DFT results

aqueous cleavage of the Ge-Ge bond of Ge(OGeH3)3-GeH3 (a cluster model of germanium under its native oxide) by HF, 3 further explicit waters, etchant at 1 mol/L, associative path by ωB97M-V/SMD//B3LYP-D4 (remark: this method missed its lab check) → G_rel of the reactant complex (RC) at 25 °C, with the infinitely separated reactants set to zero 17.8 kJ mol⁻¹, first transition-state Gibbs energy referenced to infinitely separated reactants (germanium–fluorine bond formation and 2 hydrogen transfers, 25 °C) 51.7 kJ mol⁻¹, relative Gibbs energy of intermediate 1 (adduct, 25 °C, separated reactants = 0) 50.5 kJ mol⁻¹, free energy of the second transition state (Ge–Ge bond breaking) with respect to the isolated reactants at 25 °C 156.8 kJ mol⁻¹, ΔG(separated reactants → Int2) at 25 °C, with the bond cleaved and a new substituent on the central atom 140.3 kJ mol⁻¹, ΔG(TS3, 2 H transfers) vs. separated reactants at 25 °C 141.2 kJ mol⁻¹